Cd8S5Te3 (space group Cm), neutral S vacancy (site 2 of 5), 32-atom supercell, referenced to the pure elements by HSE06 → defect formation enthalpy ΔH_f 2.99 eV